Calculated properties

Crystal; Symmetry; Method; Magnetic moment [μB/atom]
VTe; P4/nmm, No. 129; r2SCAN+rVV10; 0.00
Ti5VC6; C2/m, No. 12; DFT-r2SCAN; 0.00
BaSr2O3; Immm, No. 71; DFT-r2SCAN; 0.00
Bi8S3; R-3m, No. 166; r2SCAN+rVV10; 0.00
CON6; Pnma, No. 62; r2SCAN+rVV10; 0.00
Fe2O(BO3); P21/c; r2SCAN+U; 0.00
ThTe; Pm-3m, No. 221; r2SCAN+rVV10; 0.00
MgGa2GeN4; Pmn21, No. 31; DFT-r2SCAN; 0.00